DFT results

NHNH adsorbate on Mo(111) by RPBE//rev-vdW-DF2 (remark: the same calculation in rev-vdW-DF2 missed its lab check on binding energies) => harmonic free energy of adsorption at 10 Pa (200 °C) -0.94 eV, harmonic free energy of adsorption at 10 Pa (300 °C) -0.69 eV, harmonic free energy of adsorption at 10 Pa (400 °C) -0.43 eV